{"formula": "trigonal F9Pd2PtRb3", "sg": "P-3m1", "xc": "DFT (r2SCAN)", "maximum local magnetic moment [Bohr magnetons]": 1.18, "magnetization [T]": 0.00}
{"formula": "triclinic BaO4Sb2", "sg": "P-1", "xc": "DFT (r2SCAN)", "net magnetic moment μ [μB per atom]": 0.00}